Computed values

compound & space group & system & theory & remark & result \\
\hline
BaMo2O4 & Imma, No. 74 & - & PBEsol & - & calculated band gap 0.00 eV \\
MgAu4Sb2 & P42/mnm, No. 136 & - & PBEsol & - & ΔHf -0.07 eV/atom \\
COSe & R3m, No. 160 & lattice fixed to that of COS & SevenNet-l3i5+D3(BJ) (machine-learned potential) & - & elastic modulus C44 2.25 GPa; Voigt-Reuss-Hill Poisson ratio ν_VRH 0.291 \\
C16H11ClO & P1, No. 1 & (001) biaxial strain, ε = -1% & rVV10 & doubtful & me* 6.26 m₀ \\